Formula, Symmetry, System, Functional, Remark, Result
NaDyO2(10-14), R-3m, against: CdTe, "band alignment (HSE06, as a correction to r²SCAN+rVV10)", about 2.2 eV less on a face of like energy; 4f levels left out, HSE06 valence band offset (hole barrier) from CdTe at the most stable surface -0.10 eV; lower of the HSE06 electron and hole injection barriers from CdTe -0.10 eV
MnSe (manganese selenide), P6_3mc, (10-10) surface, "band alignment (HSE06, as a correction to r²SCAN+rVV10)", about 0.3 eV less on a face of like energy, HSE06 valence band offset (hole barrier) from CdTe at the most stable surface 1.21 eV